## cubic lanthanum(III) oxide, K interstitial defect, μi = μi(pure element) for every species
rev-vdW-DF2 with HSE06 band edges results
remark: a lower state may be missing; not checked against measurements
formation energy with Fermi level in mid gap: 1.18 eV
most stable charge with Fermi level in mid gap: 1 e

## inverse spinel dizinc stannate in P4₁22, B-on-Sn substitution, μi = μi(pure element) for every species
rev-vdW-DF2 with HSE06 band edges results
remark: not checked against measurements
formation energy with Fermi level in mid gap: 1.00 eV
most stable charge with Fermi level in mid gap: -1 e

## cubic Mg₃CdTe₄ in P4̄3m, Al interstitial defect, ordered alloy, chemical potentials referenced to the elemental phases
rev-vdW-DF2 with HSE06 band edges results
remark: a lower state may be missing; not checked against measurements
formation energy with Fermi level in mid gap: 1.63 eV
most stable charge with Fermi level in mid gap: 1 e

## HfZrO4 in P21, Ba on Hf's site, an ordered alloy, with the pure elements as reservoirs
r2SCAN with HSE06 band edges results
remark: not converged with the cell's size; not checked against measurements
formation energy with Fermi level in mid gap: 5.99 eV
most stable charge with Fermi level in mid gap: -2 e

## cubic InAl₃P₄ in P4̄3m, Sr-on-In substitution, ordered alloy, chemical potentials referenced to the elemental phases
r2SCAN with HSE06 band edges results
remark: not checked against measurements
formation energy with Fermi level in mid gap: 0.93 eV
most stable charge with Fermi level in mid gap: -1 e

## Al8SbAs7 in F-43m, B on Sb's site, an ordered alloy, with the pure elements as reservoirs
rev-vdW-DF2 with HSE06 band edges results
remark: not checked against measurements
formation energy with Fermi level in mid gap: 1.68 eV
most stable charge with Fermi level in mid gap: -2 e

## tetragonal MgZnSe₂ in P4̄m2, Cd-on-Mg substitution, ordered alloy, chemical potentials referenced to the elemental phases
r2SCAN+rVV10 with HSE06 band edges results
remark: not checked against measurements
formation energy with Fermi level in mid gap: 1.43 eV
most stable charge with Fermi level in mid gap: 0.00 e

## monoclinic BiSbTe₃ in P2/m, I-on-Te substitution, ordered alloy, 2n site, 1 Sb + 2 Bi nearest neighbours at a mean 3.04 Å, elemental reservoirs
r2SCAN+rVV10 with HSE06 band edges results
remark: an unsure finite-size correction; not checked against measurements
formation energy with Fermi level in mid gap: -0.05 eV
most stable charge with Fermi level in mid gap: 1 e

## rutile MgF2 in P42/mnm, Br on F's site, with the pure elements as reservoirs
rev-vdW-DF2 with HSE06 band edges results
remark: not checked against measurements
formation energy with Fermi level in mid gap: 5.70 eV
most stable charge with Fermi level in mid gap: 0.00 e

## tetragonal GaAlSb₂ in P4̄m2, Pd interstitial defect, ordered alloy, chemical potentials referenced to the elemental phases
HSE06 results
remark: a lower state may be missing; a hybrid suits this metal reservoir poorly; not checked against measurements
formation energy with Fermi level in mid gap: -0.04 eV
most stable charge with Fermi level in mid gap: 0.00 e
formation energy with Fermi level at valence band top (charge 0): -0.04 eV

## cubic MgZn₇Se₈ in F4̄3m, Au-on-Mg substitution, ordered alloy, chemical potentials referenced to the elemental phases
r2SCAN with HSE06 band edges results
remark: not checked against measurements
formation energy with Fermi level in mid gap: 3.70 eV
most stable charge with Fermi level in mid gap: -1 e

## cubic perovskite strontium titanium oxide, Ag-on-Ti substitution, μi = μi(pure element) for every species
HSE06 results
remark: a hybrid suits this metal reservoir poorly; not checked against measurements
formation energy with Fermi level in mid gap: 11.69 eV
most stable charge with Fermi level in mid gap: -2 e
formation energy with Fermi level at valence band top (charge +1): 11.75 eV
formation energy with Fermi level at valence band top (charge -1): 13.57 eV
formation energy with Fermi level at valence band top (charge -2): 15.02 eV
formation energy with Fermi level at valence band top (charge -3): 17.08 eV

## InAl3As4 in P-43m, Gd on Al's site, an ordered alloy, with the pure elements as reservoirs
HSE06 results
remark: the guest's 4f shell is frozen; not checked against measurements
formation energy with Fermi level in mid gap: -0.34 eV
most stable charge with Fermi level in mid gap: 0.00 e
formation energy with Fermi level at valence band top (charge 0): -0.34 eV

## triclinic Ge₄Se₃S in P1̄, Er-on-Ge substitution, ordered alloy, Wyckoff site 2i with 1 S and 2 Se neighbors at an average distance of 2.53 Å, chemical potentials of the pure elements
rev-vdW-DF2 with HSE06 band edges results
remark: the guest's 4f shell is frozen; not checked against measurements
formation energy with Fermi level in mid gap: -3.02 eV
most stable charge with Fermi level in mid gap: 1 e